At the DFT (r2SCAN) level, YPt2Ga (space group P63/mmc) shows a cell parameter a of 4.347 Å, a c of 9.116 Å, a ρ of 12.22 g/cm3, an average distance from each atom to its closest neighbor of 2.700 Å and a minimum interatomic distance of 2.622 Å.
At the DFT-PBEsol level, Pt4Cd3Al (space group Fmmm) shows a density of electronic states g(E) within roughly 0.4 eV on either side of the Fermi level of 0.252 states/eV per atom.
According to DFT (LDA), SrAuBi(110) surface (space group F-43m) (5.0-Å-thick slab) has a theoretical band-gap energy of 0.31 eV.
At the DFT-PBEsol level, Ti6Sn2O(0001) surface (space group P-3m1) (4.7-Å-thick slab) shows a work function φ of 4.40 eV.
According to WC, the (10-10) surface of MgCu3Zn2 (space group P63/mmc) (7.2 Å film) has a density of electronic states g(E) within roughly 0.2 eV on either side of the Fermi level of 0.265 states/eV per atom.
According to DFT (r2SCAN), Ag4AlGa3S8 (space group C2) has an average volume per atom of 21.4 Å³ per atom.
At the DFT-PBEsol level, the neutral V(Al) defect (next to 3 As and 1 P) in In2Al3PAs4 (space group R3m) (40-atom supercell) (remark: doubtful) shows a net magnetic moment of the simulation cell (spin only) of 1.073 Bohr magnetons.
According to BEEF-vdW, the S(As) defect (site 4 of 4) in GaAl4PAs4 (space group P1) (sublattice concentration 1/12) (remark: doubtful: it includes the strain energy of another functional's geometry) has a substitution energy of 0.25 eV.
At the DFT (LDA) level, Sc2SiTe (space group R-3m) shows a density of electronic states g(E) within roughly 0.4 eV on either side of the Fermi level of 0.269 states/eV per atom.
At the DFT (LDA) level, Zr2CoNi(010) surface (space group P21/m) (8.0-Å-thick slab) (remark: doubtful: it includes the strain energy of another functional's geometry) shows an E_surf of 2.26 J m⁻².
According to r²SCAN+rVV10, Ta6Nb5 (space group C2/m) has a density of electronic states g(E) within roughly 0.4 eV on either side of the Fermi level of 1.298 states/eV per atom.
According to vdW-DF-cx, Ba5Ca (space group P4/mmm) has a density of electronic states g(E) within roughly 0.2 eV on either side of the Fermi level of 0.987 states/eV per atom.
According to optPBE-vdW, Ti2NbRu6Al3(10-10) surface (space group P-3m1) (3.7-Å-thick slab) has a work function φ of 4.44 eV.
According to hybrid DFT (HSE06), BeCd2Zn5Te8 (space group R3m) has a cell parameter a of 4.369 Å and a c of 86.24 Å.
According to DFT (r2SCAN), the neutral Co(Pt) defect (site 1 of 2) in Ti2CrCoPt2Al2 (space group P-4m2) (32-atom supercell) (remark: doubtful) has a density of electronic states g(E) within roughly 0.4 eV on either side of the Fermi level of 0.408 states/eV per atom, a spin polarisation near the Fermi level of 90.22 %, a net magnetic moment of the simulation cell (spin only) of 3 Bohr magnetons and a highest spin moment of any atom of 1.607 Bohr magnetons.
According to DFT-PBEsol, Ru2IrSi3(101) surface (space group P4/mmm) (8.4-Å-thick slab) has an E_surf of 2.12 J m⁻².
At the AM05 level, Sr2Zn3Al (space group P-6m2) shows a density of electronic states g(E) within roughly 0.4 eV on either side of the Fermi level of 0.632 states/eV per atom.
At the HSE12 level, Cd3SnSe4 (space group P4/mmm) shows a density of electronic states g(E) within roughly 0.4 eV on either side of the Fermi level of 0.073 states/eV per atom.
According to hybrid DFT (HSE06), the Ca(Sr) defect in SrMg4Ge3 (space group P4/mmm) (sublattice concentration 1/4) has a density of electronic states g(E) within roughly 0.4 eV on either side of the Fermi level of 0.119 states/eV per atom.
At the DFT (LDA) level, the (10-10) surface of CeAgPb (space group P63mc) (8.4 Å film) shows a density of electronic states g(E) within roughly 0.2 eV on either side of the Fermi level of 3.927 states/eV per atom, a spin polarisation near the Fermi level of 85.82 % and a highest spin moment of any atom of 0.773 Bohr magnetons.
At the DFT (r2SCAN) level, the (11-20) surface of BaBePH (space group P3m1) (6.0 Å film) shows a theoretical band-gap energy of 1.41 eV.
According to DFT (r2SCAN), TiSn3S6Se2 (space group R-3m) has a median optical excitation energy of 4.287 eV.
According to BLYP, the (010) surface of LaCoC (space group P21/c) (9.4 Å film) has a density of electronic states g(E) within roughly 0.2 eV on either side of the Fermi level of 0.524 states/eV per atom.
According to hybrid DFT (HSE06), Pd2Sn4Sb (space group R-3m) has a density of electronic states g(E) within roughly 0.4 eV on either side of the Fermi level of 0.414 states/eV per atom.